Calculated properties

Compound, Symmetry, Method, Result
cubic CsBaPtAu, F-43m, r2SCAN, calculated band-gap energy 0.14 eV
K3AlZrBr10, R3m, HSE06, calculated direct band gap 4.17 eV